C1 N2 Zr8(010) slab (C2/m, no. 12), thickness t = 3.8 Å
functional: r2SCAN
E_vac − EF: 3.33 eV

L12 YPd3(111) slab (Pm-3m, no. 221), thickness t = 11.7 Å
functional: PBEsol
average DOS within approximately ±0.2 eV of the Fermi level: 0.547 states/eV per atom

Hf2 S10 V1 Zr2 (C2/m, no. 12), Ga dopant on a Zr site, on 1 of 4 sublattice sites
functional: r2SCAN+D3(BJ)
energy of substitution: 4.32 eV

Ga2 La1 Ni2 Sc1 (P-3m1, no. 164)
functional: r2SCAN
average DOS within approximately ±0.4 eV of the Fermi level: 0.759 states/eV per atom